Calculations on a neutral vacant I site in Rb2NbBr4I2 in I4/mmm (36-atom simulation cell, with respect to the elemental phases) with PBEsol (remark: doubtful: a missing or small moment may come from starting with too little spin, or none) yield a defect formation energy of 2.01 eV.
Calculations on a neutral vacant As site in CrCo5As in P4/mmm (28-atom simulation cell, with respect to the elemental phases) with MS-PBEl (remark: doubtful: it includes the strain energy of another functional's geometry) yield a defect formation energy of 4.12 eV.
Calculations on a neutral vacant O site in Ti6NO2 in P-31m (27-atom simulation cell, with respect to the elemental phases) with PBEsol yield a defect formation energy of 5.67 eV.
With r²SCAN, we obtain for a neutral vacant Ag site in RbAgI2 in I-4m2 (36-atom simulation cell, with respect to the elemental phases) a defect formation energy of 1.23 eV.
Calculations on a neutral Zn interstitial in LaAg9Zn3 in P-1 (26-atom cell, from the pure elements) with BEEF-vdW (remark: doubtful: it includes the strain energy of another functional's geometry) yield a defect formation energy of 1.94 eV.
With HSE06, we obtain for a neutral vacant Sn site (site 2 of 6) in ordered Sn0.6Ge0.4 in Cm (in the germanium-rich limit, using a cell of 30 atoms) (remark: doubtful: it includes the strain energy of another functional's geometry) a defect formation energy of 2.47 eV.
Calculations on a neutral C interstitial in Pt9Sn2Bi in P4/mmm (24-atom cell, from the pure elements) with r²SCAN yield a defect formation energy of 2.78 eV.
With LDA, we obtain for a neutral In vacancy (site 2 of 3) in In3Ga2Al3As8 in Cm (48-atom cell, from the pure elements) (remark: doubtful: it includes the strain energy of another functional's geometry) a defect formation energy of 3.28 eV.
Calculations on a neutral vacant Ag site (site 2 of 2) in PdAuAg6 in P-6m2 (24-atom simulation cell, with respect to the elemental phases) with HSE06 (remark: doubtful: it includes the strain energy of another functional's geometry) yield a defect formation energy of 0.93 eV.
Calculations on neutral interstitial Cu in Cs2CaCd2S4 in C2/m (36-atom simulation cell, with respect to the elemental phases) with HSE06 (remark: doubtful: it includes the strain energy of another functional's geometry) yield a defect formation energy of 2.21 eV.
With TM, we obtain for a neutral vacant Al site in ZrGaAl2 in P4/mmm (32-atom simulation cell, with respect to the elemental phases) (remark: doubtful: it includes the strain energy of another functional's geometry) a defect formation energy of 0.86 eV.
With rVV10, we obtain for a neutral Se-on-Ag antisite (site 2 of 2) in Rb2Ag2ZrSe2Te2 in C2 (36-atom cell, from the pure elements) (remark: doubtful: it includes the strain energy of another functional's geometry) a defect formation energy of 1.17 eV.
Calculations on a neutral vacant Au site (5-fold site) in La2Au3AgAl4 in P-4m2 (30-atom simulation cell, with respect to the elemental phases) with r²SCAN yield a defect formation energy of 2.96 eV.
With HSE06, we obtain for a neutral Ga-on-La antisite in LaCoGa6 in P4/mmm (32-atom cell, from the pure elements) (remark: doubtful: it includes the strain energy of another functional's geometry) a defect formation energy of 4.13 eV.
Calculations on a neutral vacant Al site (site 2 of 5) in Pt3NiCuAl7 in Amm2 (24-atom simulation cell, with respect to the elemental phases) with HSE06 (remark: doubtful: it includes the strain energy of another functional's geometry) yield a defect formation energy of 2.58 eV.
With MS1, we obtain for a neutral Hf vacancy in HfSnS4 in P-3m1 (36-atom cell, from the pure elements) (remark: doubtful: it includes the strain energy of another functional's geometry) a defect formation energy of 7.06 eV.
Calculations on a neutral vacant Ta site (site 2 of 2) in ordered Ta0.5Nb0.5N in P-62m (36-atom simulation cell, with respect to the elemental phases) with HSE06 (remark: doubtful: it includes the strain energy of another functional's geometry) yield a defect formation energy of 4.41 eV.
With MS0, we obtain for a neutral Mg-on-Rh antisite defect in CaMg8Rh4 in C2/m (26-atom simulation cell, with respect to the elemental phases) (remark: doubtful: it includes the strain energy of another functional's geometry) a defect formation energy of 1.20 eV.
Calculations on neutral interstitial H in Zn3Se2Te in C222 (24-atom simulation cell, with respect to the elemental phases) with optB88-vdW (remark: doubtful: it includes the strain energy of another functional's geometry) yield a defect formation energy of 1.64 eV.
Calculations on a neutral Co-on-In antisite in Y3Co3In in Cmcm (42-atom cell, from the pure elements) with r²SCAN yield a defect formation energy of 0.61 eV.
Calculations on a neutral Ca vacancy in Ca2MgPt7P3 in I-4m2 (26-atom cell, from the pure elements) with r²SCAN yield a defect formation energy of 4.03 eV.
Calculations on a neutral W vacancy (next to 3 Mo and 5 W) in TaW4Mo in P21/m (24-atom cell, from the pure elements) with HSE06 (remark: doubtful: it includes the strain energy of another functional's geometry) yield a defect formation energy of 5.40 eV.
Calculations on a neutral Ga-on-Ir antisite defect in ZrIrGa2 in Cmcm (32-atom simulation cell, with respect to the elemental phases) with r²SCAN (remark: doubtful) yield a defect formation energy of 1.02 eV.
With r²SCAN, we obtain for a neutral vacant Se site (site 2 of 2) in MgZn5Se2Te4 in P3m1 (36-atom simulation cell, with respect to the elemental phases) a defect formation energy of 3.58 eV.